First-principles data

an adlayer of AlF on Al-terminated Ni2Al3(10-11), 1.21 nm² cell by rev-vdW-DF2 (remark: lies above a mixture of thinner and denser layers in rev-vdW-DF2) => WF at 2.5 per nm² 4.56 eV, average net Bader charge on each adsorbate at 2.5 nm^-2 -0.15 e, WF at 4.1 per nm² 5.17 eV, average net Bader charge on each adsorbate at 4.1 nm^-2 -0.24 e, WF at 6.6 per nm² 4.56 eV
I-adsorbed Al(100) (θ = 9.4 I/nm², initially adsorbate-free surface), 1.27 nm² cell by r2SCAN+rVV10 (remark: a rebuilt layer, which a real surface needn't reach; this method missed its lab check on level shifts) => work function Φ 5.09 eV, change in surface work function compared with the surface before modification 0.67 eV
TaC (space group Fm-3m), free-standing 0.45 nm thick (100) film, 2 atomic layers by PBEsol on rescaled r2SCAN geometries (remark: this method missed its lab check on elements' work functions) => work function Φ 3.34 eV
Pd2Al3 (space group #164), unsupported (0001) film with a thickness of 3.1 nm, made, 30 atomic layers, both faces Al-terminated and cut 1.02 Å above the next Pd layer by DFT (r2SCAN) (remark: this method missed its lab check on elements' work functions) => work function Φ 4.35 eV
O-adsorbed Ag(100) (θ = 24.1 O/nm², initially adsorbate-free surface), 1.33 nm² cell by RPBE//r2SCAN+rVV10 (remark: a rebuilt layer, which a real surface needn't reach; r2SCAN+rVV10 missed its lab check on level shifts; the slab may be too thin) => work function Φ 5.17 eV, change in surface work function compared with the surface before modification 1.12 eV
a rearranged form of bare C54-TiSi2(001), after adsorbing 3.8 F per nm², 1.57 nm² cell by rev-vdW-DF2//r2SCAN+rVV10 (remark: a rebuilt layer, which a real surface needn't reach) => work function Φ 5.58 eV, change in surface work function compared with the surface before modification 1.00 eV
Os2Al3 (space group #139), isolated [110] wire in vacuum, 0.99 nm in diameter,, 25 atoms per repeat, as Al15Os10 by RPBE on rescaled r2SCAN geometries (remark: this method missed its lab check on elements' work functions; partly reconstructed from the ideal cut) => work function Φ 4.27 eV
NbSi2 (space group #180), unsupported (0001) film with a thickness of 2.2 nm, made, 10 atomic layers by DFT (r2SCAN) (remark: this method missed its lab check on elements' work functions) => work function Φ 4.04 eV
TaN (space group P-6m2), free-standing 0.72 nm thick (0001) film, 5 atomic layers, both faces Ta-terminated, with 6.7 H atoms/nm² adsorbed in an ordered layer on the top face by RPBE on rescaled r2SCAN geometries (remark: this method missed its lab check on elements' work functions) => electron work function W, mean of the top and bottom sides 4.81 eV
Re (space group #194), unsupported (0001) film with a thickness of 0.89 nm, made, 4 atomic layers by DFT (r2SCAN) (remark: this method missed its lab check on elements' work functions) => work function Φ 5.09 eV
ZrSi2 (space group #63), unsupported (001) film with a thickness of 1.83 nm, made, 10 atomic layers by DFT (r2SCAN) (remark: this method missed its lab check on elements' work functions) => work function Φ 4.38 eV
Ni (space group #225), unsupported (100) film with a thickness of 0.69 nm, made, 4 atomic layers by RPBE on rescaled PBEsol geometries (remark: this method missed its lab check on elements' work functions) => work function Φ 4.71 eV
Ti (space group #194), unsupported (0001) film with a thickness of 0.46 nm, made, 2 atomic layers by PBEsol on rescaled r2SCAN geometries (remark: this method missed its lab check on elements' work functions) => work function Φ 4.29 eV
Mo3Si (space group Pm-3n), free-standing 0.96 nm diameter [100] nanowire, 24 atoms per repeat, as Mo18Si6 by DFT (r2SCAN) (remark: this method missed its lab check on elements' work functions; magnetic here, unlike the bulk, perhaps spuriously) => work function Φ 4.31 eV
initially unpassivated TiN(100) with iodine adsorbed to an areal density of 2.8 atoms/nm², 0.71 nm² cell by rev-vdW-DF2//r2SCAN+rVV10 => work function Φ 5.51 eV, change in surface work function compared with the surface before modification 2.32 eV
adlayer of acac on Al/Cu-terminated η2-CuAl(001) (axes b < c < a), 1.48 nm² cell, acac: acetylacetonate by rev-vdW-DF2 => WF at 0.7 per nm² 3.45 eV, average net Bader charge on each adsorbate at 0.7 nm^-2 -1.04 e, WF at 1.4 per nm² 3.06 eV, average net Bader charge on each adsorbate at 1.4 nm^-2 -1.07 e, WF at 2.0 per nm² 2.83 eV, average net Bader charge on each adsorbate at 2.0 nm^-2 -1.10 e